Ti2Rh3Pt3 (Pmmm, No. 47) was studied in DFT-r2SCAN, where its average QTAIM atomic volume of Ti equals 8.8 Å^3, its average QTAIM atomic volume of Rh equals 15.2 Å^3 and its average QTAIM atomic volume of Pt equals 17.4 Å^3.
Y2Zn2In (Cmmm) was studied in DFT-r2SCAN, where its plasma frequency equals 4.24 eV, its root-mean-square Fermi velocity equals 4.65 ×10⁵ m/s, its interconnect figure of merit ρλ equals 13.4 ×10⁻¹⁶ Ω m², its ω_p,min equals 3.60 eV, its plasma frequency along the direction where it is highest equals 4.86 eV and its resistivity scaling figure of merit ρλ for the best axis equals 10.0 ×10⁻¹⁶ Ω m².
Na3Sr2NpO6 (C2/m, No. 12) was studied in DFT-r2SCAN, where its computed band gap equals 1.13 eV.
K3AgMg2F9 (C2/m) was studied in DFT-r2SCAN, where its closest Mg–F contact distance equals 1.96 Å, its closest Ag–F contact distance equals 2.05 Å and its closest K–F contact distance equals 2.77 Å.
Within DFT-r2SCAN, CaGaAl (P4/nmm, No. 129) is found to have an avg. Bader charge (Ca) of 1.32 e, an avg. Bader charge (Ga) of -1.90 e and an avg. Bader charge (Al) of 0.58 e.
V2RuSi (Ama2, No. 40) was studied in DFT-r2SCAN, where its interband imaginary permittivity ε″ at 0.5 eV equals 52, its interband imaginary permittivity ε″ at 0.75 eV equals 43, its interband imaginary permittivity ε″ at 1 eV equals 45, its interband imaginary permittivity ε″ at 1.25 eV equals 41, its interband imaginary permittivity ε″ at 1.5 eV equals 39 and its interband imaginary permittivity ε″ at 2 eV equals 32.
Within DFT-r2SCAN, Ba15SrCa4 (P4/mmm) is found to have an average QTAIM atomic volume of Ba of 55.7 Å^3, an average QTAIM atomic volume of Sr of 73.8 Å^3 and an average QTAIM atomic volume of Ca of 75.7 Å^3.
BaMgInSn2 (I-4m2, No. 119) was studied in DFT-r2SCAN, where its B_0 equals 40 GPa.